Computed values

r²SCAN predicts that Ni at the Σ3 (111)[1-10] symmetric tilt grain boundary of bcc W (solute at its minimum-energy site, area per solute 0.70 nm²) has a distance from the Ni solute to the nearest W atom of 2.27 Å, a q_Bader of the Ni solute of -0.70 e and an atomic volume of the Ni solute (Voronoi) of 13.4 Å3.